DFT (r2SCAN) gives the 10 O atoms (those within 4 Å of the defect) at interstitial H (charge -1; as H on metal; nearest metals Zn at 1.6 Å, In at 2.1 Å, Ga at 2.7 Å, Zn at 2.8 Å and In at 3.2 Å) in amorphous oxide with a metal composition of In:Ga:Zn = 2:1:1 (remark: not checked against measurements; a learned potential made the glass; usually not the lowest form at this charge; without the cell's charged background, about 0.2 eV higher per unit of positive charge) an average initial-state O 1s core-level binding energy shift relative to the same atoms in the defect-free structure of -0.06 eV.
ωB97X-D3(BJ) gives the activated complex in the gas-phase protolytic reaction between HfI4 and CH3OH that yields Hf(CH3O)I3 and HI (singlet-state reaction) a magnitude of the imaginary vibrational frequency of 544 1/cm and a total Hirshfeld charge of the reactant 1 fragment of 0.00 e.
r2SCAN + T-matrix and Boltzmann transport predicts that a Ca-for-Si substitution in zincblende Ge0.5Si0.5 (off-center calcium in the -2 charge state, ordered host model, no scattering by free electrons or holes) (remark: this method missed its lab check on dopants that give free carriers; the real, disordered material conducts heat much less well) has a n_defect for a 10% reduction in κ_L at 300 K of 8.1e+17 cm^-3 and a n_defect for a 50% reduction in κ_L at 300 K of 1.7e+19 cm^-3.
scalar-relativistic CCSD(T) gives an isolated pair of neutral Ag and I atoms (lowest electronic state found, relative to the separate atoms) (remark: not checked against measurements) an interatomic potential at 1.6 Å of 18.01 eV, an interatomic potential at 1.8 Å of 5.878 eV, an interatomic potential at 2 Å of 0.538 eV, an interatomic potential at 2.2 Å of -1.701 eV and an interatomic potential at 2.4 Å of -2.485 eV.
RPBE//r2SCAN+rVV10 gives an inhibitor layer of N,N-dimethylaniline (bound by PhNMe2 → C8H10N* + ½ H2) on bare Ru(0001) surface (cell footprint 1.57 nm²) (remark: r2SCAN+rVV10 missed its lab check on layers' densities and losses) a mean reaction energy of the molecules added between 0 and 0.6 per nm² of -0.37 eV, a mean reaction energy of the molecules added between 0.6 and 1.3 per nm² of 0.24 eV, a mean reaction energy of the molecules added between 1.3 and 1.9 per nm² of 1.52 eV and a mean reaction energy of the molecules added between 1.9 and 2.5 per nm² of 2.55 eV.
ωB97M-V/SMD//B3LYP-D4 with no outer waters and a literature proton hydration energy gives [Al(H3SiO4)(H2O)5]²⁺(aq) ⇌ [Al(H3SiO4)(OH)(H2O)4]⁺(aq) + H⁺(aq) (ligand, in any protonation state: silicate) (remark: this method missed its lab check; the method's mean absolute error on like measurements is 4.1 log units) a pKa (25 °C) of -0.8 and a standard reaction free energy ΔG° at 25 °C of -4.8 kJ/mol.
hybrid DFT (HSE06) gives an O vacancy near the interface of amorphous Al2O3 on amorphous InGaZn4O7 (1.9 Å into the amorphous Al2O3 from interface 1, total charge +2, reaction: H in the O vacancy + H on a nearby anion → the vacancy + H2) (remark: one path at one site in one model; not checked against measurements) an activation energy for the reverse reaction, E_a,r of 0.52 eV.
r2SCAN with a full core hole predicts that an O atom (neighbours Ga at 1.97 Å (which has 5 O), Zn at 2.11 Å (5 O), In at 2.16 Å (5 O), In at 2.33 Å (4 O); 3.54 Å from the defect) at an O vacancy (charge 0; the missing O was bonded to 2 In, 1 Ga and 1 Zn; nearest metals In at 1.9 Å, Zn at 2.0 Å, Ga at 2.0 Å, In at 2.1 Å and Zn at 3.3 Å) in InGaZnO4 with an amorphous structure (broadened by 1 eV, energy scale aligned to the experimental peak of ZnO) (remark: such values missed their lab check; a learned potential made the glass) has an oxygen K-edge photoabsorption onset (defined by σ reaching 0.25 Mb) of 531.93 eV, an O K-edge absorption centroid position in the 528–548 eV window of 538.41 eV, a location of the 1st of 3 maxima in the O K-edge absorption cross-section of 534.2 eV, an O K-edge XAS peak position (peak 2 of 3) of 542.1 eV and an O K-edge photoabsorption peak location (no. 3 of 3) of 545.4 eV.
transition-state theory on RPBE//r2SCAN+rVV10 predicts that the reaction GeH4(g) + H* → GeH3* + H2(g) (exchange with a surface group; the molecule's Ge atom gives one of its own H atoms to the leaving group, and takes the surface's) at a surface Si atom on biaxially strained H-covered Si(001)-(2×1), ε = +1.5% (cell cross-section 2.44 nm² parallel to the surface) (remark: not checked against measurements; a lower path may exist) has a log rate (base 10, s⁻¹ per free site) with the gas at 1 Torr as the initial state, at 400 °C of -10.8, a log rate (base 10, s⁻¹ per free site) with the gas at 1 Torr as the initial state, at 600 °C of -7.1, a log rate (base 10, s⁻¹ per free site) with the gas at 1 Torr as the initial state, at 800 °C of -4.7 and a log rate (base 10, s⁻¹ per free site) with the gas at 1 Torr as the initial state, at 1000 °C of -3.1.
r2SCAN+rVV10 gives the band of the symmetric C-H stretch of CH3 bonded to Si (3 modes per cell) at the reacting site after the step O-H* + SiMe3(NMe2) → O-SiMe3* + HNMe2 on hydroxylated MgO(111), with 13.1 bridging OH per nm² (cell covering 0.9 square nanometres) (remark: not checked against measurements; the product may have lower forms) an infrared band strength per cell for out-of-plane polarisation of 3.2 km/mol.
DFT (r2SCAN) gives polar o-ZrO2 co-doped with cation-site Gd (6.25%) and anion-site F (3.12%) (unstressed, a single quasi-random Zr30Gd2O62F2 supercell, uniform P reversal in which polar and spacer layers trade places) (remark: not checked against measurements) an activation barrier for ferroelectric switching of 47.0 meV per formula unit, an energy of the switched state relative to the initial state, with the dopant sites unchanged of 29.4 meV per formula unit and a spontaneous polarization P_s (half the switched charge along c) of 47.5 μC/cm².
DFT (r2SCAN) predicts that an Ag-for-Zn substitution in wurtzite ZnO (defect charge of -1) (remark: such values missed their lab check) has an O 1s BE(defective) − BE(pristine), initial state only, 3-atom mean for the lower-valued of 2 kinds of site at 2.3 Å from the defect centre of -0.96 eV and an initial-state ΔE_B(O 1s) w.r.t. perfect crystal (one atom at r = 2.3 Å from defect center, higher-valued of 2 site types at this r) of -0.86 eV.
ωB97M-V//ωB97X-D3(BJ) predicts that dissociative electron ionisation of isolated CH2FCN to CH2FC⁺ + N + 2e⁻ (cation rearranged) (parent molecule: fluoroacetonitrile) has a 0 K thermochemical limit for the reaction of 15.42 eV.
optB88-vdW//rev-vdW-DF2 gives Rh(PF3)2* + AlH3Cl* → RhH(PF3)2* + AlH2Cl* on RhAl(110) (Al/Rh termination) (remark: this method puts whole depositions too far uphill) a reaction energy with each species adsorbed separately of -0.11 eV.
rev-vdW-DF2 gives the dissociation of adsorbed Si2H6 into adsorbed SiH3SiH2 and H on Si-precovered Ir(111) (7.8 Si atoms per nm²) (1.03 nm² of surface per periodic cell) a Si-H bond length in the transition state (breaking bond) of 1.65 angstrom, an absolute value of the transition-state imaginary frequency, frozen slab of 195 1/cm, a Bader charge on the adsorbate in the transition state (net) of -0.09 e and a ZPE correction to the forward barrier of -0.06 eV.
PBEsol on rescaled r2SCAN geometries predicts that a freestanding 1.81-nm-thick (110)-oriented thin film of MoSi2 in I4/mmm (8 layers of atoms, upper face decorated with ordered fluorine adatoms (5.6 nm⁻²), J ∥ [1-10], T = 300 K) (remark: not checked against measurements) has a ballistic electrical conductance per unit transverse length of 6.22 G₀/nm, a Sharvin conductance per unit area of 0.267 ×10¹⁵ S/m², a ballistic G/A as a fraction of the bulk value of 2.19, a conductivity ratio σ/σ_bulk assuming equal, constant relaxation times of 1.32 and a ballistic conductance normalised by that of the bare film for the same transport direction of 0.813.